Computed values

K₃Bi₂V₃O₁₂ (space group C2/c), (110) face by DFT-r2SCAN => surface formation energy 0.44 J/m2